Calculated properties

| compound | system | method | remark | result |
|---|---|---|---|---|
| carbon–rubidium neutral-atom pair in isolation | lowest electronic state found, relative to the separate atoms | scalar-relativistic Hartree-Fock | not checked against measurements | interaction energy at a separation of 1.5 Å 7.393 eV; interaction energy at a separation of 1.6 Å 5.581 eV; interaction energy at a separation of 1.8 Å 2.954 eV; interaction energy at a separation of 2 Å 0.733 eV; interaction energy at a separation of 2.2 Å -0.563 eV |
| fluorine–sulfur neutral-atom pair in isolation | lowest electronic state found, relative to the separate atoms | scalar-relativistic CCSD(T) | not checked against measurements | interaction energy at a separation of 0.8 Å 71.64 eV; interaction energy at a separation of 0.9 Å 37.70 eV; interaction energy at a separation of 1 Å 18.75 eV; interaction energy at a separation of 1.1 Å 8.141 eV; interaction energy at a separation of 1.2 Å 2.229 eV; interaction energy at a separation of 1.3 Å -0.986 eV |
| bromine–antimony neutral-atom pair in isolation | lowest electronic state found, relative to the separate atoms | scalar-relativistic LDA | not checked against measurements | interaction energy at a separation of 2.2 Å -2.989 eV; interaction energy at a separation of 2.4 Å -3.603 eV |
| potassium–strontium neutral-atom pair in isolation | lowest electronic state found, relative to the separate atoms | scalar-relativistic LDA | not checked against measurements | interaction energy at a separation of 0.25 Å 7864.4 eV; interaction energy at a separation of 0.3 Å 5152.0 eV; interaction energy at a separation of 0.35 Å 3583.3 eV; interaction energy at a separation of 0.4 Å 2551.0 eV; interaction energy at a separation of 0.45 Å 1807.7 eV; interaction energy at a separation of 0.5 Å 1317.7 eV |
| an isolated pair of neutral Si and Te atoms | lowest electronic state found, relative to the separate atoms | scalar-relativistic r2SCAN | not checked against measurements | interaction energy at a separation of 0.6 Å 806.9 eV; interaction energy at a separation of 0.7 Å 493.0 eV; interaction energy at a separation of 0.8 Å 301.2 eV; interaction energy at a separation of 0.9 Å 189.2 eV; interaction energy at a separation of 1 Å 123.2 eV; interaction energy at a separation of 1.1 Å 82.34 eV |
| scandium–tin neutral-atom pair in isolation | lowest electronic state found, relative to the separate atoms | scalar-relativistic LDA | not checked against measurements | interaction energy at a separation of 0.6 Å 1018.8 eV; interaction energy at a separation of 0.7 Å 589.6 eV; interaction energy at a separation of 0.8 Å 361.8 eV; interaction energy at a separation of 0.9 Å 233.3 eV; interaction energy at a separation of 1 Å 155.5 eV; interaction energy at a separation of 1.1 Å 105.0 eV |
| cobalt–bromine neutral-atom pair in isolation | lowest electronic state found, relative to the separate atoms | scalar-relativistic MP2 | not checked against measurements | interaction energy at a separation of 1.5 Å 6.702 eV; interaction energy at a separation of 1.6 Å 2.573 eV; interaction energy at a separation of 1.8 Å -1.542 eV; interaction energy at a separation of 2 Å -3.006 eV |
| helium–fluorine neutral-atom pair in isolation | lowest electronic state found, relative to the separate atoms | scalar-relativistic ωB97M-V | not checked against measurements | interaction energy at a separation of 0.6 Å 24.96 eV; interaction energy at a separation of 0.7 Å 16.29 eV; interaction energy at a separation of 0.8 Å 11.42 eV; interaction energy at a separation of 0.9 Å 7.861 eV; interaction energy at a separation of 1 Å 5.239 eV; interaction energy at a separation of 1.1 Å 3.442 eV |
| nickel–lutetium neutral-atom pair in isolation | lowest electronic state found, relative to the separate atoms | scalar-relativistic MP2 | not checked against measurements | interaction energy at a separation of 0.3 Å 10825.3 eV; interaction energy at a separation of 0.35 Å 7149.3 eV; interaction energy at a separation of 0.8 Å 376.3 eV; interaction energy at a separation of 0.9 Å 213.7 eV |
| nickel–niobium neutral-atom pair in isolation | lowest electronic state found, relative to the separate atoms | scalar-relativistic LDA | not checked against measurements | interaction energy at a separation of 2 Å -4.400 eV |
| an isolated pair of neutral Rb and Y atoms | lowest electronic state found, relative to the separate atoms | scalar-relativistic MP2 | not checked against measurements | interaction energy at a separation of 2.8 Å 0.979 eV; interaction energy at a separation of 3 Å 0.699 eV; interaction energy at a separation of 3.25 Å 0.531 eV |
| an isolated pair of neutral Zn and Pd atoms | lowest electronic state found, relative to the separate atoms | scalar-relativistic r2SCAN | not checked against measurements | interaction energy at a separation of 1.3 Å 36.22 eV; interaction energy at a separation of 1.4 Å 22.06 eV; interaction energy at a separation of 1.5 Å 13.03 eV; interaction energy at a separation of 1.6 Å 7.298 eV; interaction energy at a separation of 1.8 Å 1.406 eV; interaction energy at a separation of 2 Å -0.778 eV |
| an isolated pair of neutral V and Cs atoms | lowest electronic state found, relative to the separate atoms | scalar-relativistic ωB97M-V | not checked against measurements | interaction energy at a separation of 0.7 Å 647.6 eV; interaction energy at a separation of 0.8 Å 409.3 eV; interaction energy at a separation of 0.9 Å 269.5 eV; interaction energy at a separation of 1 Å 178.4 eV; interaction energy at a separation of 1.1 Å 117.5 eV; interaction energy at a separation of 1.2 Å 79.46 eV |
| hydrogen–scandium neutral-atom pair in isolation | lowest electronic state found, relative to the separate atoms | scalar-relativistic MP2 | not checked against measurements | interaction energy at a separation of 0.6 Å 39.61 eV; interaction energy at a separation of 0.7 Å 23.61 eV; interaction energy at a separation of 0.8 Å 14.47 eV; interaction energy at a separation of 0.9 Å 8.839 eV; interaction energy at a separation of 1 Å 5.121 eV; interaction energy at a separation of 1.1 Å 2.564 eV |
| chlorine–manganese neutral-atom pair in isolation | lowest electronic state found, relative to the separate atoms | scalar-relativistic ωB97M-V | not checked against measurements | interaction energy at a separation of 1.1 Å 42.86 eV; interaction energy at a separation of 1.2 Å 27.23 eV; interaction energy at a separation of 1.3 Å 16.84 eV; interaction energy at a separation of 1.4 Å 9.791 eV; interaction energy at a separation of 1.5 Å 5.007 eV; interaction energy at a separation of 1.6 Å 1.803 eV |
| xenon–hafnium neutral-atom pair in isolation | lowest electronic state found, relative to the separate atoms | scalar-relativistic ωB97M-V | not checked against measurements | interaction energy at a separation of 0.9 Å 476.2 eV; interaction energy at a separation of 1 Å 309.3 eV; interaction energy at a separation of 1.1 Å 205.7 eV |
| arsenic–rhenium neutral-atom pair in isolation | lowest electronic state found, relative to the separate atoms | scalar-relativistic CCSD(T) | not checked against measurements; lacks spin-orbit coupling, which matters here | interaction energy at a separation of 1.6 Å 10.35 eV; interaction energy at a separation of 1.8 Å 1.563 eV; interaction energy at a separation of 2 Å -1.533 eV; interaction energy at a separation of 2.2 Å -2.135 eV |
| an isolated pair of neutral Ba and Pb atoms | lowest electronic state found, relative to the separate atoms | scalar-relativistic ωB97M-V | not checked against measurements | interaction energy at a separation of 0.9 Å 613.7 eV; interaction energy at a separation of 1 Å 391.8 eV; interaction energy at a separation of 1.1 Å 255.2 eV |
| manganese–platinum neutral-atom pair in isolation | lowest electronic state found, relative to the separate atoms | scalar-relativistic PBE0 | not checked against measurements; lacks spin-orbit coupling, which matters here | interaction energy at a separation of 1 Å 145.6 eV; interaction energy at a separation of 1.1 Å 88.82 eV; interaction energy at a separation of 1.2 Å 54.27 eV; interaction energy at a separation of 1.3 Å 33.29 eV; interaction energy at a separation of 1.4 Å 20.66 eV; interaction energy at a separation of 1.5 Å 11.89 eV |
| an isolated pair of neutral Ca and Hf atoms | lowest electronic state found, relative to the separate atoms | scalar-relativistic PBE0 | not checked against measurements | interaction energy at a separation of 0.7 Å 601.0 eV; interaction energy at a separation of 0.8 Å 360.9 eV; interaction energy at a separation of 0.9 Å 222.7 eV |
| an isolated pair of neutral V and Rb atoms | lowest electronic state found, relative to the separate atoms | scalar-relativistic PBE0 | not checked against measurements | interaction energy at a separation of 0.25 Å 8973.0 eV; interaction energy at a separation of 0.3 Å 5902.2 eV; interaction energy at a separation of 0.35 Å 4068.9 eV; interaction energy at a separation of 0.4 Å 2780.2 eV; interaction energy at a separation of 0.45 Å 1965.4 eV; interaction energy at a separation of 0.5 Å 1438.3 eV |
| carbon–bismuth neutral-atom pair in isolation | lowest electronic state found, relative to the separate atoms | scalar-relativistic CCSD(T) | not checked against measurements; lacks spin-orbit coupling, which matters here | interaction energy at a separation of 0.8 Å 170.5 eV; interaction energy at a separation of 0.9 Å 107.0 eV; interaction energy at a separation of 1 Å 67.90 eV; interaction energy at a separation of 1.1 Å 42.75 eV; interaction energy at a separation of 1.2 Å 26.14 eV; interaction energy at a separation of 1.3 Å 15.09 eV |
| fluorine–niobium neutral-atom pair in isolation | lowest electronic state found, relative to the separate atoms | scalar-relativistic ωB97M-V | not checked against measurements | interaction energy at a separation of 0.2 Å 7073.3 eV; interaction energy at a separation of 0.25 Å 4434.3 eV; interaction energy at a separation of 0.3 Å 2895.1 eV; interaction energy at a separation of 0.35 Å 1966.8 eV; interaction energy at a separation of 0.4 Å 1387.9 eV; interaction energy at a separation of 0.45 Å 1011.9 eV |
| molybdenum–lead neutral-atom pair in isolation | lowest electronic state found, relative to the separate atoms | scalar-relativistic CCSD(T) | not checked against measurements; lacks spin-orbit coupling, which matters here | interaction energy at a separation of 1.8 Å 10.43 eV; interaction energy at a separation of 2 Å 3.372 eV; interaction energy at a separation of 2.2 Å 0.421 eV; interaction energy at a separation of 2.4 Å -0.709 eV; interaction energy at a separation of 2.6 Å -1.249 eV |